Calculated properties

crystal & system & theory & remark & result \\
\hline
amorphous indium-gallium oxide (1:5 In:Ga) & O atom (neighbours Ga at 1.95 Å (which has 4 O), Ga at 1.98 Å (5 O), Ga at 2.01 Å (5 O), Ga at 2.27 Å (5 O); 3.87 Å from the defect) at an O vacancy (charge +2; the missing O was bonded to 1 In and 2 Ga; nearest metals Ga at 2.4 Å, Ga at 2.6 Å, In at 2.6 Å, In at 3.0 Å and Ga at 3.1 Å), 1 eV broadening applied, energy calibrant: measured ZnO peak & LAK with a full core hole on r2SCAN geometries & not checked against measurements; a learned potential made the glass; includes a lasting rearrangement of the glass & O K-edge σ_abs at peak 1 of 3 1.39 Mb; σ_peak (O K-edge, 2nd of 3 peaks) 0.66 Mb; oxygen K-edge X-ray absorption cross section at peak 3 of 3 0.42 Mb \\
ZnSe & antimony-for-selenium substitution, q = -1, defect density 1×10²⁰ cm⁻³, without phonon-carrier scattering & PBEsol (partly with r2SCAN force constants) + T-matrix and Boltzmann transport & the same calculation in r2SCAN missed its lab check on dopants that give free carriers; the defect's scattering is probably a little low; the change in the bonds probably reaches beyond the atoms calculated & reduction in lattice thermal conductivity at 300 K 14 %; increase in thermal resistivity at 300 K 8.8 m K/kW \\